Calculated properties

HSE06 hybrid DFT gives the (100) surface of TaNb7 [I4/mmm] (11.6 Å film) a density of states within about 0.2 eV of the Fermi level of 1.109 states/eV per atom. HSE06 hybrid DFT predicts that the (010) facet of TiV3 [Cmcm, #63] (t_film = 8.6 Å) has a density of states within about 0.2 eV of the Fermi level of 0.836 states/eV per atom. EV93 predicts that P(S) in Ag2Bi2O2SSe [P4mm, #99] (1 in every 4 substituted) (remark: doubtful) has a net spin moment of the cell of 0.978 μB. HSE06 hybrid DFT gives a neutral Rh vacancy in Sr3Rh2Cu [R-3c] (24-atom cell, from the pure elements) (remark: doubtful: it includes the strain energy of another functional's geometry) a formation energy of 0.59 eV. r2SCAN meta-GGA predicts that the (110) facet of Ba3O [Cmme, #67] (t_film = 6.0 Å) has a work function of 2.16 eV. HLE17 predicts that the (110) facet of Ti3Cu2Al4 [C2/m, #12] (t_film = 11.2 Å) has a density of states within about 0.2 eV of the Fermi level of 0.791 states/eV per atom. HSE06 hybrid DFT predicts that a neutral Cu vacancy (site 4 of 11) in Cu11Sb3 [Pm] (28-atom cell) has a density of states within about 0.4 eV of the Fermi level of 0.208 states/eV per atom. r2SCAN meta-GGA gives a neutral rubidium-on-potassium antisite in RbKAuSb [No. 40] (32-site supercell) a mean outward shift of the defect site's first shell of neighbours of 0.018 Å and a largest shift of a host atom of 0.137 Å. GGA-PBEsol gives Ag(Ir)[0] in IrCo3Ag3Cu [P-4m2, #115] (32-atom host supercell, chemical potentials taken from the elemental phases) a formation energy of -0.73 eV. PET-MAD-S 1.6 (machine-learned potential) predicts that Se(C)[0] in Hf4AlC2Se [P-6m2, #187] (32-atom host supercell, chemical potentials taken from the elemental phases) has a formation energy of 2.30 eV. HLE16 predicts that the (001) facet of MgV4S8 [F-43m, #216] (t_film = 9.7 Å) has a net magnetic moment of 0.46 μB per atom. MACE-MPA-0 (machine-learned potential) gives TiTaNi2Al3Si [Pmm2, #25] a formation energy of -0.39 eV per atom.